| Compound | Case | Functional | Remark | Average Bader charge on added H atoms coordinated to 1 N [e] | d_H-N (avg.), added H bound to 1 N [Å] |
|---|---|---|---|---|---|
| a-Si3N4 with mixed NH2/NH termination (restructured, HCl uptake of 6.9 molecules nm⁻²) | 1.16 nm^2 surface supercell | r2SCAN+rVV10 | a rebuilt layer, which a real surface needn't reach; one patch of a glass that a learned potential made | 0.46 | 1.034 |
| HF-covered AlN(10-10) (2.2 HF/nm², initially bare) | 0.93 nm^2 surface supercell | r2SCAN+rVV10 | - | 0.41 | 1.025 |